Formula	Space group	Method	Result
MoTl$_{6}$O$_{12}$	R-3	r2SCAN	average volume of thallium atoms by Bader partitioning 15.8 Å3; average volume of molybdenum atoms by Bader partitioning 8.6 Å3; average volume of oxygen atoms by Bader partitioning 12.9 Å3
Ir$_{4}$CoCr$_{3}$	I4/mmm	r2SCAN	average volume of chromium atoms by Bader partitioning 9.3 Å3; average volume of cobalt atoms by Bader partitioning 10.0 Å3; average volume of iridium atoms by Bader partitioning 17.1 Å3
C$_{24}$H$_{26}$N$_{2}$O$_{2}$Si$_{2}$	P-1	r²SCAN+rVV10	average volume of nitrogen atoms by Bader partitioning 16.0 Å3; average volume of hydrogen atoms by Bader partitioning 7.0 Å3; average volume of silicon atoms by Bader partitioning 4.5 Å3; average volume of carbon atoms by Bader partitioning 12.4 Å3; average volume of oxygen atoms by Bader partitioning 15.5 Å3
SrMgAsH	P4/nmm	r2SCAN	average volume of strontium atoms by Bader partitioning 19.8 Å3; average volume of magnesium atoms by Bader partitioning 6.5 Å3; average volume of arsenic atoms by Bader partitioning 43.4 Å3; average volume of hydrogen atoms by Bader partitioning 12.8 Å3
GaPO$_{4}$	P2$_{1}$	r2SCAN	average volume of gallium atoms by Bader partitioning 8.7 Å3; average volume of phosphorus atoms by Bader partitioning 2.7 Å3; average volume of oxygen atoms by Bader partitioning 18.2 Å3
MnTl$_{2}$I$_{5}$	P1	r²SCAN+U+rVV10	average volume of thallium atoms by Bader partitioning 33.2 Å3; average volume of manganese atoms by Bader partitioning 15.0 Å3; average volume of iodine atoms by Bader partitioning 45.5 Å3
Pb2ScInBr8	P2/m	r²SCAN+rVV10	average volume of lead atoms by Bader partitioning 26.0 Å3; average volume of scandium atoms by Bader partitioning 10.6 Å3; average volume of indium atoms by Bader partitioning 29.7 Å3; average volume of bromine atoms by Bader partitioning 39.1 Å3
Hg(NO3)(OH)	P21/c	r²SCAN+rVV10	average volume of mercury atoms by Bader partitioning 19.2 Å3; average volume of nitrogen atoms by Bader partitioning 5.4 Å3; average volume of hydrogen atoms by Bader partitioning 1.5 Å3; average volume of oxygen atoms by Bader partitioning 13.7 Å3
Cu$_{4}$Ca$_{3}$Ra$_{2}$Tl$_{2}$O$_{12}$	I4/mmm	r²SCAN+U	average volume of thallium atoms by Bader partitioning 19.1 Å3; average volume of radium atoms by Bader partitioning 25.4 Å3; average volume of calcium atoms by Bader partitioning 11.1 Å3; average volume of copper atoms by Bader partitioning 10.9 Å3; average volume of oxygen atoms by Bader partitioning 13.2 Å3
Pd9BiSb2	P4/mmm	r2SCAN	average volume of palladium atoms by Bader partitioning 16.2 Å3; average volume of bismuth atoms by Bader partitioning 19.1 Å3; average volume of antimony atoms by Bader partitioning 17.4 Å3
RhAsS$_{4}$	C2/m	r²SCAN+rVV10	average volume of rhodium atoms by Bader partitioning 13.4 Å3; average volume of arsenic atoms by Bader partitioning 12.3 Å3; average volume of sulfur atoms by Bader partitioning 22.4 Å3
GdLaO$_{2}$	R-3m	r2SCAN	average volume of lanthanum atoms by Bader partitioning 23.1 Å3; average volume of gadolinium atoms by Bader partitioning 15.0 Å3; average volume of oxygen atoms by Bader partitioning 12.8 Å3
MnNbTa$_{4}$	P4/mmm	r2SCAN	average volume of tantalum atoms by Bader partitioning 17.3 Å3; average volume of niobium atoms by Bader partitioning 16.5 Å3; average volume of manganese atoms by Bader partitioning 14.6 Å3
Li8SrCd4	I4/mmm	r2SCAN	average volume of lithium atoms by Bader partitioning 4.4 Å3; average volume of strontium atoms by Bader partitioning 24.9 Å3; average volume of cadmium atoms by Bader partitioning 55.6 Å3
WTa$_{6}$Ti$_{2}$	P-3m1	r2SCAN	average volume of titanium atoms by Bader partitioning 11.7 Å3; average volume of tantalum atoms by Bader partitioning 19.0 Å3; average volume of tungsten atoms by Bader partitioning 20.4 Å3
Ga$_{3}$Zr$_{2}$Sc$_{4}$N$_{3}$	C2/c	r2SCAN	average volume of scandium atoms by Bader partitioning 10.6 Å3; average volume of zirconium atoms by Bader partitioning 14.4 Å3; average volume of gallium atoms by Bader partitioning 26.1 Å3; average volume of nitrogen atoms by Bader partitioning 13.8 Å3
ReK$_{3}$ClF$_{6}$	P4/mbm	r2SCAN	average volume of potassium atoms by Bader partitioning 20.1 Å3; average volume of rhenium atoms by Bader partitioning 11.7 Å3; average volume of chlorine atoms by Bader partitioning 33.3 Å3; average volume of fluorine atoms by Bader partitioning 15.9 Å3
TiU$_{3}$Na$_{4}$N$_{8}$	C2	r2SCAN	average volume of sodium atoms by Bader partitioning 8.8 Å3; average volume of uranium atoms by Bader partitioning 16.2 Å3; average volume of titanium atoms by Bader partitioning 8.7 Å3; average volume of nitrogen atoms by Bader partitioning 16.6 Å3
MgCuRb$_{2}$Cl$_{5}$	Cmc2$_{1}$	r²SCAN+rVV10	average volume of rubidium atoms by Bader partitioning 26.4 Å3; average volume of copper atoms by Bader partitioning 16.4 Å3; average volume of magnesium atoms by Bader partitioning 5.7 Å3; average volume of chlorine atoms by Bader partitioning 31.6 Å3
TaNb4V	P4/mmm	r2SCAN	average volume of tantalum atoms by Bader partitioning 18.8 Å3; average volume of niobium atoms by Bader partitioning 17.9 Å3; average volume of vanadium atoms by Bader partitioning 14.3 Å3
Pd$_{2}$Mg$_{4}$Y	P4$_{2}$/mnm	r2SCAN	average volume of yttrium atoms by Bader partitioning 18.8 Å3; average volume of magnesium atoms by Bader partitioning 7.7 Å3; average volume of palladium atoms by Bader partitioning 46.6 Å3
IrNiMo	P2$_{1}$/m	r2SCAN	average volume of molybdenum atoms by Bader partitioning 12.7 Å3; average volume of nickel atoms by Bader partitioning 10.8 Å3; average volume of iridium atoms by Bader partitioning 16.6 Å3
Pt$_{4}$Rh$_{5}$Ni	P4/mmm	r2SCAN	average volume of nickel atoms by Bader partitioning 10.2 Å3; average volume of rhodium atoms by Bader partitioning 13.7 Å3; average volume of platinum atoms by Bader partitioning 15.6 Å3
ordered Hf$_{0.5}$Zr$_{2.5}$Al	Pbam	r2SCAN	average volume of hafnium atoms by Bader partitioning 21.1 Å3; average volume of zirconium atoms by Bader partitioning 19.5 Å3; average volume of aluminum atoms by Bader partitioning 23.9 Å3